DFT results

At the DFT-r2SCAN level, B<sub>2</sub>NbNi<sub>2</sub> (C2/m) shows a shear elastic modulus of 127 GPa and a Young modulus of 323 GPa.